DFT results

compound  case  functional  isotropic hyperfine parameter A_iso of ¹⁴N [MHz]  axial part b of the ¹⁴N hyperfine interaction (A∥ = a_iso + 2b) [MHz]  ¹⁴N nuclear quadrupole coupling constant [MHz]  Voronoi spin population of the atom [electrons]
wurtzite AlN  (S_N + Sc_Al) complex, charge 0, spin 1/2, about Cs symmetry, nucleus: N with 3 Al at 1.83 to 1.85 Å and 1 Sc at 2.14 Å, 2.14 Å from the atom with the most spin  DD-PBE0 on HSE06 geometries  -1.27  1.24  -0.82  0.034